Calculated properties

tetragonal ordered Hf0.75Zr0.25Fe(110) slab (space group P4/mmm), 4.4 Å film by DFT-r2SCAN -> DOS spin polarization near EF -42.40 %, largest atomic spin magnetic moment 2.358 μB
tetragonal CuRh8 (space group I4/mmm) by SevenNet-l3i5 (machine-learned potential) -> E_form 0.00 eV per atom
rhombohedral Sn2Pb3STe4 (space group R3m) by DFT-r2SCAN -> E_form -0.43 eV per atom
hexagonal Sn3Rh2RuMg3(10-10) slab (space group P-62m), 19.5 Å film by r²SCAN+D3(BJ)-ATM -> work function φ 4.24 eV
TiRhPtZn (space group I-4m2), Mn substituting for Rh, 12.5% Mn by DFT-PBEsol -> electronic DOS in a window of about ±0.4 eV centered on the Fermi energy 0.418 states/eV per atom, DOS spin polarization near EF -16.33 %, M_tot per cell 1.433 μB, largest atomic spin magnetic moment 2.227 μB
tetragonal Pd8Fe (space group I4/mmm), neutral oxygen interstitial defect (O_i), 27-atom cell, Fe-rich by DFT-r2SCAN (remark: doubtful: it includes the strain energy of another functional's geometry) -> E_form 1.10 eV
orthorhombic InAgSe2(100) slab (space group Pna2_1), 3.7 Å film by PET-OMat-S+D3(BJ) (machine-learned potential) -> surface energy per unit area 0.40 J/m²
monoclinic Ag2KCs3SbAs (space group Pm) by MACE-MPA-0 (machine-learned potential) -> bulk elastic modulus 15 GPa
InPt2Sc, film with its surfaces parallel to the (110) planes, about 7 Å thick by DFT (LDA) -> electronic DOS in a window of about ±0.2 eV centered on the Fermi energy 0.347 states/eV per atom
BaZrAs2O8 (space group C2/m), Sn substituting for As, 1 in 8 by B3LYP -> calculated max. energy gap near EF 3.109 eV, calculated occupied-unoccupied gap 2.725 eV, M_tot per cell 1 μB, largest atomic spin magnetic moment 0.820 μB
orthorhombic AgYBaSe3(110) slab (space group Cmcm), 8.1 Å film by HSE12s -> calculated smallest direct gap 2.835 eV
orthorhombic ordered InAs0.2Sb0.8 (space group Imm2) by DFT-HSE06 -> calculated smallest direct gap 0.172 eV
tetragonal Mn5Te4 (space group I4/m) by DFT-PBEsol -> density 7.889 g/cm3, average nearest-neighbor distance ⟨dNN⟩ 2.519 angstrom, lattice constant a 9.233 angstrom, lattice parameter c 3.877 angstrom, average distance from Mn to its 7 nearest neighbors 2.574 angstrom
rhombohedral TlKCl2 (space group R3m), europium substituting for potassium (EuK), 1 in 7 by LC-ωPBE -> M_tot per cell 8 μB, largest atomic spin magnetic moment 6.910 μB
monoclinic Zn2CdMg3Te6 (space group Cm), neutral magnesium vacancy (VMg) (site 1 of 3), 36-atom cell, from the pure elements by DFT-HSE06 (remark: doubtful: it includes the strain energy of another functional's geometry) -> E_form 4.67 eV
monoclinic Ge3S2I2 (space group C2/m), isolated sheet, 1 layer by rVV10 -> E_form -0.42 eV per atom
tetragonal AlPdBaSi2 (space group I-4m2), lanthanum substituting for barium (LaBa), 1 in 5 by DFT-r2SCAN -> ΔE_sub -1.25 eV
NiAl6 (space group R-3), (0001) surface, 11.2 Å film by r²SCAN+rVV10 -> surface energy per unit area 1.07 J/m²
orthorhombic Cs3H2F(001) slab (space group Immm), 6.5 Å film by SCAN+rVV10 -> electron affinity 0.71 eV
cubic In2Si2O7 (space group Fd-3m), gallium substituting for silicon (GaSi), 1 in 8 by DFT-r2SCAN -> calculated max. energy gap near EF 2.440 eV, calculated occupied-unoccupied gap 0.000 eV
orthorhombic Ga2InP2Sb(010) slab (space group Imm2), 4.1 Å film by optB88-vdW -> IP 4.30 eV
monoclinic NbRhO4(010) slab (space group P2/c), 5.7 Å film by DFT-HSE06 -> electron affinity 5.33 eV
BaSiO3 (space group R-3m) by DFT-r2SCAN -> elastic stiffness c44 76.50 GPa, Poisson's ratio (Voigt–Reuss–Hill average) 0.237, speed of sound (longitudinal, polycrystalline) 6.807 km/s, shear sound speed (polycrystalline) 3.998 km/s, Debye temperature ΘD from the average sound velocity 578.7 K
hexagonal ScSH (space group P-6m2) by DFT-PBEsol -> E_form -1.52 eV per atom